Au5 Mo1 in P2/m, monoclinic, +0.8% biaxial strain in the (001) plane by PBEsol+DMFT => highest long-lived on-site d-electron moment in the paramagnetic (PM) phase 2.039 μB, instantaneous d-shell moment (maximum over sites) 2.663 μB
S4 Se1 Ti1 in P2/m, monoclinic, -3.6% biaxial strain in the (100) plane by PBEsol+DMFT => highest long-lived on-site d-electron moment in the paramagnetic (PM) phase 0.000 μB, instantaneous d-shell moment (maximum over sites) 1.458 μB
ZrNbV2Ge2 in P4mm by PBEsol+DMFT => highest long-lived on-site d-electron moment in the paramagnetic (PM) phase 0.180 μB, instantaneous d-shell moment (maximum over sites) 1.836 μB, quasiparticle mass enhancement factor m*/mb 1.178
H6 Li1 Na2 Ni1 in Fm-3m, cubic by PBEsol+DMFT => highest long-lived on-site d-electron moment in the paramagnetic (PM) phase 0.124 μB, instantaneous d-shell moment (maximum over sites) 1.005 μB, quasiparticle mass enhancement factor m*/mb 1.147
Al2 Fe1 Ir2 Mn1 Nb2 in P-4m2, tetragonal, -0.75% biaxial strain in the (001) plane by PBEsol+DMFT => highest long-lived on-site d-electron moment in the paramagnetic (PM) phase 1.014 μB, instantaneous d-shell moment (maximum over sites) 1.885 μB, quasiparticle mass enhancement factor m*/mb 2.439
chromium(II) iodide in Cmc21, orthorhombic by PBEsol+DMFT => highest long-lived on-site d-electron moment in the paramagnetic (PM) phase 4.084 μB, instantaneous d-shell moment (maximum over sites) 4.149 μB
titanium nitride in P63/mmc, hexagonal by PBEsol+DMFT => highest long-lived on-site d-electron moment in the paramagnetic (PM) phase 0.093 μB, instantaneous d-shell moment (maximum over sites) 1.401 μB, quasiparticle mass enhancement factor m*/mb 1.189
Co1 Cu2 I4 in Fmm2, orthorhombic, +0.75% biaxial strain in the (001) plane by PBEsol+DMFT => highest long-lived on-site d-electron moment in the paramagnetic (PM) phase 2.904 μB, instantaneous d-shell moment (maximum over sites) 2.925 μB
HfMoSn2S8 in C2/m by PBEsol+DMFT => highest long-lived on-site d-electron moment in the paramagnetic (PM) phase 1.197 μB, instantaneous d-shell moment (maximum over sites) 2.053 μB
Cu2 Ir3 Ni1 in P4mm, tetragonal by PBEsol+DMFT => highest long-lived on-site d-electron moment in the paramagnetic (PM) phase 0.123 μB, instantaneous d-shell moment (maximum over sites) 1.065 μB, quasiparticle mass enhancement factor m*/mb 1.107
Ge2 Nb3 Si1 V3 in P-62m, hexagonal, at 5 GPa by PBEsol+DMFT => highest long-lived on-site d-electron moment in the paramagnetic (PM) phase 0.543 μB, instantaneous d-shell moment (maximum over sites) 1.929 μB, quasiparticle mass enhancement factor m*/mb 1.417
Ag3 Al1 Pd4 in I4/mmm, tetragonal by PBEsol+DMFT => highest long-lived on-site d-electron moment in the paramagnetic (PM) phase 0.005 μB, instantaneous d-shell moment (maximum over sites) 0.615 μB, quasiparticle mass enhancement factor m*/mb 1.014
Co2 Ru1 Si2 in R3m, rhombohedral, on the lattice of Co2NiSi2 by PBEsol+DMFT => highest long-lived on-site d-electron moment in the paramagnetic (PM) phase 0.301 μB, instantaneous d-shell moment (maximum over sites) 1.415 μB, quasiparticle mass enhancement factor m*/mb 1.439
Hf2 O8 V1 W1 in P2/m, monoclinic, on the lattice of WTi2VO8 by PBEsol+DMFT (remark: doubtful: the run may have ended in a false, metastable or unconverged electronic or spin state) => highest long-lived on-site d-electron moment in the paramagnetic (PM) phase 2.814 μB, instantaneous d-shell moment (maximum over sites) 2.969 μB
dicalcium ruthenate in Cmce, orthorhombic, at 4 GPa by PBEsol+DMFT => highest long-lived on-site d-electron moment in the paramagnetic (PM) phase 1.143 μB, instantaneous d-shell moment (maximum over sites) 1.823 μB, quasiparticle mass enhancement factor m*/mb 2.712
211 MAX phase Ti2AlC, -3% uniaxial strain along [1-100] by PBEsol+DMFT => highest long-lived on-site d-electron moment in the paramagnetic (PM) phase 0.076 μB, instantaneous d-shell moment (maximum over sites) 1.553 μB, quasiparticle mass enhancement factor m*/mb 1.101
Ir1 Mn1 Zn4 in C2/m, monoclinic, +0.5% uniaxial strain along [100] by PBEsol+DMFT => highest long-lived on-site d-electron moment in the paramagnetic (PM) phase 3.329 μB, instantaneous d-shell moment (maximum over sites) 3.479 μB
Co2 Ni2 Pd1 Pt5 in P2/m, monoclinic, -2% uniaxial strain along [100] by PBEsol+DMFT => highest long-lived on-site d-electron moment in the paramagnetic (PM) phase 1.397 μB, instantaneous d-shell moment (maximum over sites) 1.842 μB, quasiparticle mass enhancement factor m*/mb 2.407
Ga1 H6 Ru1 in R-3, rhombohedral by PBEsol+DMFT => highest long-lived on-site d-electron moment in the paramagnetic (PM) phase 0.978 μB, instantaneous d-shell moment (maximum over sites) 1.531 μB
Fe3CoSi4 in R3, +3.6% biaxial strain in the (0001) plane by PBEsol+DMFT => highest long-lived on-site d-electron moment in the paramagnetic (PM) phase 0.496 μB, instantaneous d-shell moment (maximum over sites) 1.688 μB, quasiparticle mass enhancement factor m*/mb 1.659
Mn2Mo2Cr3Ru in Pmmm, at 6 GPa by PBEsol+DMFT => highest long-lived on-site d-electron moment in the paramagnetic (PM) phase 2.684 μB, instantaneous d-shell moment (maximum over sites) 3.096 μB
Y2PdAu3Ga4 in P-4m2 by PBEsol+DMFT => highest long-lived on-site d-electron moment in the paramagnetic (PM) phase 0.016 μB, instantaneous d-shell moment (maximum over sites) 0.726 μB, quasiparticle mass enhancement factor m*/mb 1.003
Re2 S4 Se2 Ti1 in P3m1, trigonal, at 2 GPa by PBEsol+DMFT => highest long-lived on-site d-electron moment in the paramagnetic (PM) phase 0.089 μB, instantaneous d-shell moment (maximum over sites) 1.504 μB, quasiparticle mass enhancement factor m*/mb 1.024
TiFePt2 in I4/mmm by PBEsol+DMFT => highest long-lived on-site d-electron moment in the paramagnetic (PM) phase 2.363 μB, instantaneous d-shell moment (maximum over sites) 2.638 μB
Co1 Fe4 Sb4 in I4/m, tetragonal by PBEsol+DMFT => highest long-lived on-site d-electron moment in the paramagnetic (PM) phase 1.592 μB, instantaneous d-shell moment (maximum over sites) 2.255 μB, quasiparticle mass enhancement factor m*/mb 3.158
Pd2 Sn3 in P63/mmc, hexagonal by PBEsol+DMFT => highest long-lived on-site d-electron moment in the paramagnetic (PM) phase 0.000 μB, instantaneous d-shell moment (maximum over sites) 0.708 μB, quasiparticle mass enhancement factor m*/mb 1.008
Cu3 Ge1 O4 in Pc, monoclinic by PBEsol+DMFT => highest long-lived on-site d-electron moment in the paramagnetic (PM) phase 0.011 μB, instantaneous d-shell moment (maximum over sites) 0.269 μB, quasiparticle mass enhancement factor m*/mb 1.000
Sc6ZrTiO2 in Cm by PBEsol+DMFT => highest long-lived on-site d-electron moment in the paramagnetic (PM) phase 0.504 μB, instantaneous d-shell moment (maximum over sites) 1.758 μB, quasiparticle mass enhancement factor m*/mb 1.107
Ba2 Ni3 P8 Pt1 in P-4m2, tetragonal by PBEsol+DMFT => highest long-lived on-site d-electron moment in the paramagnetic (PM) phase 0.057 μB, instantaneous d-shell moment (maximum over sites) 0.976 μB, quasiparticle mass enhancement factor m*/mb 1.120
NaFeSb2O6 in R3 by PBEsol+DMFT (remark: not the ground state) => highest long-lived on-site d-electron moment in the paramagnetic (PM) phase 4.708 μB, instantaneous d-shell moment (maximum over sites) 4.735 μB
Al6 Co5 Pt1 in Cmmm, orthorhombic, at 8 GPa by PBEsol+DMFT => highest long-lived on-site d-electron moment in the paramagnetic (PM) phase 0.291 μB, instantaneous d-shell moment (maximum over sites) 1.331 μB, quasiparticle mass enhancement factor m*/mb 1.536
W2CoAl3 in R-3m by PBEsol+DMFT => highest long-lived on-site d-electron moment in the paramagnetic (PM) phase 0.104 μB, instantaneous d-shell moment (maximum over sites) 1.343 μB, quasiparticle mass enhancement factor m*/mb 1.170